First-principles data

With DD-PBE0 on r2SCAN geometries, we obtain for amorphous GeSe with one added Ni atom (energetically preferred site of each cell, arithmetic mean over cells) (remark: not checked against measurements; a learned potential made the glass; an electronic state is unsure; charge or spin leaves the guest in some cells; inside a band) a (3+/2+) triple donor level above the valence band of -0.10 eV.

Calculations on the F-H pair (F(i)–H(i)) in bixbyite diindium trioxide (Ia-3) (net spin moment: 1 μB for charge +1, 0 μB for charge 0) with HSE06 + one-dimensional multiphonon theory (remark: the host also self-traps holes; from an extrapolated curve; such values missed their lab check badly, and real capture can be far faster) yield a direct multiphonon hole capture cross-section at room temperature, charge state 0 of 3.3e-16 cm², a direct multiphonon hole capture cross-section at 150 K, charge state 0 of 1.4e-16 cm², a direct multiphonon hole capture cross-section at 450 K, charge state 0 of 4.9e-16 cm², a direct multiphonon hole capture coefficient at room temperature for the defect in charge state 0 of 1.7e-09 cm³/s and a local Arrhenius activation energy of the cross-section for capturing a hole at charge 0, near 300 K of 0.03 eV.

Calculations on the As-B pair (AsN–BGa) in gallium mononitride (charge +4, C1 symmetry, local vibrational mode: the highest of 5 found about its light atoms, an asymmetric N-B-N stretch) with RPBE at r2SCAN's lattice (remark: further local modes may be missing) yield a harmonic frequency ω of 1173 cm⁻¹.

Calculations on Ru(10-10) + 13.1 Br/nm² (adsorbed on the bare surface) (0.92 nm² surface cell) with r2SCAN+rVV10 (remark: a rebuilt layer, which a real surface needn't reach; r2SCAN+rVV10's magnetism here may be an artefact) yield an average Bader atomic charge before the modification, for lifted surface Ru bonded to 6 of the added Br of -0.04 e and a post-modification mean Bader charge, lifted surface Ru bonded to 6 added Br of 1.01 e.

Calculations on ZB ZnO containing tin dopants on 4.17% of cation sites and compensating cation vacancies at a site fraction of 4.17% (stress-free, Zn44Sn2O48 SQS supercell, one configuration) with HSE06 on r2SCAN+rVV10 geometries (remark: this method missed its lab check) yield a calculated energy band gap (counting any defect levels) of 1.94 eV.

With G0W0@ωB97X-D3(BJ)//ωB97X-D3(BJ), we obtain for gaseous CuCp(NH3) (name: ammine(cyclopentadienyl)copper) (remark: not checked against measurements) an ionization energy of occupied level 1, counted from the highest, degenerate levels grouped of 6.8 eV, an ionization energy of occupied level 2, counted from the highest, degenerate levels grouped of 8.2 eV, an ionization energy of occupied level 3, counted from the highest, degenerate levels grouped of 8.8 eV, an ionization energy of occupied level 4, counted from the highest, degenerate levels grouped of 9.3 eV, an ionization energy of occupied level 5, counted from the highest, degenerate levels grouped of 12.0 eV and an ionization energy of occupied level 6, counted from the highest, degenerate levels grouped of 12.3 eV.

With transition-state theory on r2SCAN+rVV10, we obtain for the etch step (*N)3Si(NH2) + HCl(g) → (*N)3SiCl + NH3(g) (HCl replacing NH2) on β-Si3N4(10-10) slab capped with 4.5 NH2/nm² and 4.5 NH/nm² (1.32 nm² surface cell) (remark: this method missed its lab check on barriers; a higher saddle may lie on the way; a lower path may exist; the saddle covers only a later part of the step) a decadic logarithm of the barrier-crossing frequency per vacant site in s⁻¹ from the gas at 1 Torr and 600 °C of 1.9.

Calculations on the first transition state of HF-mediated Si-N bond cleavage in SiF3-NHSi(NH2)3 (silicon nitride cluster) with H3O⁺ present, in water (3 further explicit waters, etchant at 1 mol/L, its parts already together, associative path; at this point: Si-F forms and 2 H transfers) with ωB97M-V/SMD//B3LYP-D4 yield a Si-N Wiberg bond order (bond to the leaving group) of 0.82, an IAO atomic charge at the Si centre of 2.06 e, an IAO atomic charge on the departing N atom of -1.20 e and a Wiberg bond order of the Si–F bond being formed of 0.12.